Calculated properties

Crystal & Space group & System & Method & Remark & Result & measured \\
\hline
In3BP4 & R3m & - & r²SCAN & - & ρ 4.466 g/cm³; mean distance to the closest neighbouring atom 2.339 Å; lattice constant a 3.963 Å; c-axis length 39.31 Å; average In-site bond length (4 nearest neighbors) 2.503 Å & - \\
In2GaBN4 & Amm2 & - & r²SCAN & - & ρ 6.428 g/cm³; mean distance to the closest neighbouring atom 1.816 Å; lattice constant a 3.220 Å; unit-cell parameter b 6.308 Å; c-axis length 9.314 Å; average B-site bond length (4 nearest neighbors) 1.725 Å & - \\
LuRhIn5 & P4/mmm & - & PBEsol & - & ρ 9.240 g/cm³; mean distance to the closest neighbouring atom 2.848 Å; lattice constant a 4.575 Å; c-axis length 7.316 Å; average Lu-site bond length (14 nearest neighbors) 3.252 Å & - \\
tetragonal calcium germanide CaGe$_2$ & P4$_2$/mnm & - & r²SCAN & - & ρ 3.136 g/cm³; mean distance to the closest neighbouring atom 2.442 Å; lattice constant a 5.665 Å; c-axis length 6.117 Å; d$_{avg}$ (Ge site to first-shell neighbours) 2.213 Å & - \\
monoclinic niobium oxide NbO$_3$ & P2$_1$/m & - & r²SCAN+D3(BJ) & - & ρ 5.763 g/cm³; mean distance to the closest neighbouring atom 2.036 Å; lattice constant a 4.044 Å; unit-cell parameter b 2.942 Å; c-axis length 6.887 Å; β (conventional cell) 97.73 ° & - \\
PtCuGaZn & F-43m & - & r²SCAN & - & ρ 11.90 g/cm³; mean distance to the closest neighbouring atom 2.613 Å; lattice constant a 6.034 Å; average Zn-site bond length (8 nearest neighbors) 2.613 Å & - \\
trigonal F2 Ir2 Se1 Te1 & P3m1 & P3m1 order with 25% unlike pairs & r²SCAN+rVV10 & - & ρ 9.934 g/cm³; mean distance to the closest neighbouring atom 2.360 Å & - \\
cubic intermetallic ZrTiIr$_6$ & Fm$\bar{3}$m & -1.6% uniaxial strain along [001] & r²SCAN & - & ρ 18.04 g/cm³; mean distance to the closest neighbouring atom 2.751 Å; shortest Ir–neighbor distance in the first coordination shell 2.751 Å; longest Ir bond length in the first coordination shell 2.780 Å; mean transverse strain ε$_{trans}$ 0.551 % & - \\
monoclinic Hg2 Pb2 Se1 Te3 & Cm & - & r²SCAN & - & ρ 7.730 g/cm³; mean distance to the closest neighbouring atom 2.880 Å; lattice constant a 7.848 Å; unit-cell parameter b 4.531 Å; c-axis length 15.43 Å; β (conventional cell) 90.01 ° & - \\
monoclinic Cd4 Mg1 S3 Se2 & C2/m & - & r²SCAN & - & ρ 5.782 g/cm³; mean distance to the closest neighbouring atom 2.711 Å; lattice constant a 12.91 Å; unit-cell parameter b 3.888 Å; c-axis length 9.544 Å; β (conventional cell) 119.2 ° & - \\
rhombohedral gadolinium yttrium phosphide GdYP$_2$ & R$\bar{3}$m & - & PBEsol & - & ρ 5.739 g/cm³; mean distance to the closest neighbouring atom 2.812 Å; lattice constant a 3.980 Å; c-axis length 19.50 Å; average P-site bond length (6 nearest neighbors) 2.814 Å & - \\
cubic Kr & Im$\bar{3}$m & - & HSE06+D3 & - & ρ 2.511 g/cm³; mean distance to the closest neighbouring atom 4.160 Å; lattice constant a 4.803 Å; shortest Kr nearest-neighbor distance 4.160 Å & Kr (fcc, Fm-3m): density 2.826 g/cm³ (solid) \\
orthorhombic tantalum nickel silicide TaNiSi & Pnma & - & r²SCAN & - & ρ 11.17 g/cm³; mean distance to the closest neighbouring atom 2.394 Å; lattice constant a 6.185 Å; unit-cell parameter b 3.669 Å; c-axis length 7.014 Å; average Ni-site bond length (12 nearest neighbors) 2.652 Å & - \\
tetragonal intermetallic Ta$_4$VFe$_5$ & P4/mmm & - & r²SCAN & doubtful & ρ 12.45 g/cm³; mean distance to the closest neighbouring atom 2.620 Å; lattice constant a 3.037 Å; c-axis length 15.24 Å; d$_{avg}$ (Fe site to first-shell neighbours) 2.722 Å & - \\
GaAl2Sb3 & P3m1 & P3m1 order with 33% unlike pairs & HSE06 & - & ρ 4.635 g/cm³; mean distance to the closest neighbouring atom 2.664 Å; lattice constant a 4.342 Å; c-axis length 21.46 Å & - \\
Cd7S6Te & R-3m & - & r²SCAN & - & ρ 6.126 g/cm³; mean distance to the closest neighbouring atom 2.752 Å; lattice constant a 3.918 Å; c-axis length 67.72 Å; average Cd-site bond length (6 nearest neighbors) 2.780 Å & - \\
tetragonal intermetallic TiTa$_4$Fe$_5$ & P4/mmm & - & PBEsol & - & ρ 12.82 g/cm³; mean distance to the closest neighbouring atom 2.600 Å; lattice constant a 3.005 Å; c-axis length 15.07 Å; average Fe-site bond length (8 nearest neighbors) 2.605 Å & - \\
trigonal B2 Ga2 N3 Sb1 & P3m1 & - & r²SCAN+rVV10 & - & ρ 4.974 g/cm³; mean distance to the closest neighbouring atom 1.930 Å; lattice constant a 2.709 Å; c-axis length 17.06 Å; average Sb-site bond length (3 nearest neighbors) 2.180 Å & - \\
trigonal Be3 Se4 Te2 Zn3 & P3m1 & - & r²SCAN & - & ρ 5.020 g/cm³; mean distance to the closest neighbouring atom 2.377 Å; lattice constant a 3.946 Å; c-axis length 19.48 Å; average Be-site bond length (4 nearest neighbors) 2.370 Å & - \\
monoclinic potassium scandium sulfide KScS$_2$ & C2 & - & r²SCAN & - & ρ 1.740 g/cm³; mean distance to the closest neighbouring atom 2.611 Å; lattice constant a 12.94 Å; unit-cell parameter b 6.938 Å; c-axis length 6.580 Å; β (conventional cell) 106.7 ° & - \\
monoclinic Hf2 S1 Se5 W1 & Cm & - & r²SCAN+D3(BJ) & - & ρ 7.852 g/cm³; mean distance to the closest neighbouring atom 2.560 Å; lattice constant a 13.81 Å; unit-cell parameter b 3.572 Å; c-axis length 8.730 Å; β (conventional cell) 108.1 ° & - \\
cubic intermetallic V$_6$NiGa & Pm$\bar{3}$ & - & r²SCAN & - & ρ 6.937 g/cm³; mean distance to the closest neighbouring atom 2.374 Å; lattice constant a 4.701 Å; average V-site bond length (14 nearest neighbors) 2.732 Å & - \\
rhombohedral copper selenide CuSe & R3m & - & r²SCAN & - & ρ 5.870 g/cm³; mean distance to the closest neighbouring atom 2.353 Å; lattice constant a 3.787 Å; c-axis length 29.22 Å; average Se-site bond length (4 nearest neighbors) 2.360 Å & CuSe (P63/mmc): density 5.99 g/cm³ (298 K) \\
monoclinic niobium vanadium boride NbVB$_2$ & P2$_1$/m & P21/m order with 40% unlike pairs & r²SCAN & - & ρ 6.701 g/cm³; mean distance to the closest neighbouring atom 2.072 Å & - \\